Compound & Space group & Functional & Volume [Å³/atom] \\
\hline
HNTi & F$\bar{4}$3m, No. 216 & MACE-MPA-0 (machine-learned potential) & 8 \\
PS$_2$Se$_2$Tl & C2, No. 5 & TM & 26 \\